Compound & Case & Method & max. MgF restoring force [eV/Å] & Outward normal displacement Δz of MgF at the force maximum [Å] & Ejection angle from the surface normal as the MgF clears the surface [°] & Lateral kinetic energy of MgF as it clears the surface [eV] & Rotational and vibrational kinetic energy of MgF on leaving the surface [eV] & Kinetic energy in the slab upon escape of the MgF species [eV] \\
\hline
fluorinated MgO(111), with 13.1 bridging F per nm² & recoil ejection of MgF from the surface, kick along the outward normal to the group MgF as a whole with ligands that it shared with its neighbours, which has 3 Mg-O, 2 Mg-F and 2 F-Mg bonds to the surface and whose Mg lies 0.96 Å below the highest atom, 0.91 nm² cell at 0 K, one trajectory after a recoil of 14.01 eV & r²SCAN molecular dynamics & 4.25 & 0.630 & 29 & 0.42 & 0.91 & 1.27 \\